Calculated properties

| crystal | symmetry | case | method | calculated E_g^dir [eV] |
|---|---|---|---|---|
| LiLuO2 | I4_1/amd | +1.5% biaxial strain in the (110) plane, other dimensions held | HSE06 hybrid DFT | 5.576 |